Calculated properties

Nb [Im-3m], germanium on the niobium sublattice at the γus configuration for (110) slip by 1/2[1-11]; DFT-r2SCAN (remark: not checked against measurements); E_seg at the site nearest the fault plane, negative for binding -0.145 eV; change in fault energy per 1% of sites, estimated for a dilute random solid solution 1.1 mJ/m²
SiC [F-43m], Se_Si at the (110) APB, after sliding sideways from the ideal structure, charge 0; HSE06 on r2SCAN geometries (remark: not checked against measurements; the reference site may not be converged; the charge may not stay on the guest); E_seg at the site nearest the fault plane, negative for binding -2.080 eV
Si [Fd-3m], Bi on Si's site at the intrinsic stacking fault on (111), charge 0, with its carrier, as in a heavily doped crystal; r2SCAN (VASP) (remark: not checked against measurements); E_seg at the site nearest the fault plane, negative for binding -0.114 eV
RhAl [Pm-3m], W on Al's site at the antiphase boundary on (110), with a shift of 1/2[1-11], after sliding sideways from the ideal structure; PBEsol on r2SCAN geometries (remark: not checked against measurements); E_seg at the site nearest the fault plane, negative for binding -1.307 eV
BN [F-43m], O on N's site at the intrinsic stacking fault on (111), charge +1; DFT-r2SCAN (remark: not checked against measurements); dopant segregation energy at the site closest to the fault plane, taken from the side of the polar fault with the lower dopant energy, negative values meaning segregation is favored 0.024 eV; dopant segregation energy at the most favorable site near the fault, taken from the side of the polar fault with the lower dopant energy, negative values meaning segregation is favored -0.025 eV
Ag [Fm-3m], phosphorus on the silver sublattice at the γus configuration for (111) slip by 1/6[11-2]; RPBE on r2SCAN geometries (remark: not checked against measurements); E_seg at the site nearest the fault plane, negative for binding -0.050 eV
GaN [P63mc], Sn on N's site at the inversion domain boundary of the type IDB* on (10-10), charge -1; DFT-r2SCAN (remark: not checked against measurements); E_seg at the site nearest the fault plane, negative for binding 0.160 eV; ΔE_seg (most favorable site near the fault, negative = segregation favored) -0.016 eV
one antimony atom incorporated on the niobium sublattice of NbSi2 at 1.2 Å below the silicon-terminated (10-12) face, Sb relaxes off the site; rev-vdW-DF2 (remark: this method missed its lab check on pure metals; reference state: metastable, as a structure with a displaced host atom lies lower); E_segr from a like site at 4.1 Å depth to this site (negative if exothermic) -3.17 eV
Cu [Fm-3m], La replacing Cu at the coherent twin interface with (111) twin plane; RPBE on r2SCAN geometries (remark: not checked against measurements); E_seg at the site nearest the fault plane, negative for binding -0.048 eV; ΔE_seg (most favorable site near the fault, negative = segregation favored) -0.048 eV
InSb [F-43m], As on In's site at the intrinsic stacking fault on (111), charge 0; HSE06 on r2SCAN geometries (VASP) (remark: not checked against measurements; the reference site may not be converged); E_seg at the site nearest the fault plane, negative for binding -0.029 eV
Ag in place of one Co atom 0.9 Å below the Co/Si-terminated CoSi(100) surface, Ag relaxes off the site; rev-vdW-DF2 (remark: this method missed its lab check on pure metals); E_segr from a like site at 4.3 Å depth to this site (negative if exothermic) -1.60 eV
Pt [Fm-3m], Pt-site Bi at the (111) ISF; PBEsol on r2SCAN geometries (remark: not checked against measurements); E_seg at the site nearest the fault plane, negative for binding -0.338 eV
Al [Fm-3m], Al-site Os at the (111) ISF; RPBE on rescaled r2SCAN geometries (VASP) (remark: not checked against measurements; the reference site may not be converged); E_seg at the site nearest the fault plane, negative for binding 0.109 eV; ΔE_seg (most favorable site near the fault, negative = segregation favored) -0.097 eV
Au [Fm-3m], rhenium on the gold sublattice at the γus configuration for (111) slip by 1/6[11-2]; DFT-r2SCAN (remark: not checked against measurements); E_seg at the site nearest the fault plane, negative for binding 0.100 eV; ΔE_seg (most favorable site near the fault, negative = segregation favored) 0.009 eV; change in fault energy per 1% of sites, estimated for a dilute random solid solution 5.2 mJ/m²
InN [P6_3mc], arsenic on a nitrogen site at an I2-type (0001) stacking fault, charge 0; PBEsol on r2SCAN geometries (remark: not checked against measurements); E_seg at the site nearest the fault plane, negative for binding -0.123 eV
W [Im-3m], copper on the tungsten sublattice at the γus configuration for (110) slip by 1/2[1-11]; PBEsol on r2SCAN geometries (remark: not checked against measurements; the reference site may not be converged); E_seg at the site nearest the fault plane, negative for binding -0.827 eV
B in place of one Ti atom in the top plane of the Si/Ti-terminated C54-TiSi2(131) surface, axes a < b < c, B relaxes off the site; rev-vdW-DF2 (remark: this method missed its lab check on pure metals; metastable, as the impurity lies lower away from the site; reference state: metastable, as the impurity lies lower away from the site); E_segr from a like site at 4.6 Å depth to this site (negative if exothermic) -2.17 eV
AlNi [Pm-3m], Mn_Al at the (110) APB, with a shift of 1/2[1-11], after sliding sideways from the ideal structure; DFT-r2SCAN (remark: not checked against measurements); E_seg at the site nearest the fault plane, negative for binding -0.073 eV
Ru [P6_3/mmc], nitrogen interstitial at a coherent twin boundary (CTB) lying on (10-11); PBEsol on r2SCAN geometries (remark: not checked against measurements); E_seg at the most favorable fault site, negative for attraction to the fault -0.662 eV
Ir [Fm-3m], Be replacing Ir at the coherent twin interface with (111) twin plane; PBEsol on r2SCAN geometries (remark: not checked against measurements); E_seg at the site nearest the fault plane, negative for binding -0.183 eV
Rh [Fm-3m], tin on the rhodium sublattice at the γus configuration for (111) slip by 1/6[11-2]; DFT-r2SCAN (remark: not checked against measurements); E_seg at the site nearest the fault plane, negative for binding -0.170 eV; change in fault energy per 1% of sites, estimated for a dilute random solid solution -10.2 mJ/m²
GaAs [F-43m], Be_Ga at the (110) APB, after sliding sideways from the ideal structure, charge -1; r2SCAN (VASP) (remark: not checked against measurements); E_seg at the site nearest the fault plane, negative for binding 0.281 eV; ΔE_seg (most favorable site near the fault, negative = segregation favored) -0.004 eV
GaSb [F-43m], copper interstitial at a coherent twin boundary (CTB) lying on (111), a rotation twin, charge +1; PBEsol on r2SCAN geometries (remark: not checked against measurements); minimum segregation energy over sites in the planar fault, for the side of the polar fault on which the defect has the lower energy, negative if bound to the fault -0.059 eV
AlN [P6_3mc], substitutional Cd on the Al site at the (11-20) prismatic stacking fault, with a shift of 1/2[1-101], charge -1; PBEsol on r2SCAN geometries (remark: not checked against measurements); E_seg at the site nearest the fault plane, negative for binding -0.445 eV